Computed values

1. Sn6Te4Se [C2]: PET-OMAD-S (machine-learned potential) (remark: doubtful: the cell and its end members may not have kept one structure) mixing enthalpy with respect to C2/m Sn6Se5 and C2/m Sn6Te5 0.975 meV atom⁻¹